First-principles data

r2SCAN+SOC predicts that a (100)-oriented PuRu$_{2}$Si$_{2}$ surface (space group I4/mmm, no. 139) (d$_{slab}$ = 4.1 Å) has a workfunction of 4.41 eV.

r2SCAN meta-GGA predicts that the point defect V$_\text{Se}^{0}$ (site 2 of 4) in a sheet of Hf$_{2}$TiSe$_{4}$Te$_{2}$ (simulation box of 27 atoms) (remark: doubtful) has a workfunction of 4.82 eV.

BEEF-vdW predicts that a (001)-oriented Sr$_{2}$Ag surface (space group C2/m, no. 12) (d$_{slab}$ = 15.0 Å) has a workfunction of 2.67 eV.

HSE06 hybrid DFT predicts that a (101)-oriented LaNi$_{4}$Ge$_{2}$ surface (space group I4/mcm, no. 140) (d$_{slab}$ = 5.2 Å) has a workfunction of 3.53 eV.